DFT results

PBEsol gives N3 Y1 Zr2 (I4/mmm, tetragonal) an incompressibility of 232 GPa.
r2SCAN predicts that B1 Pd5 (P2₁/c, monoclinic) has an incompressibility of 173 GPa.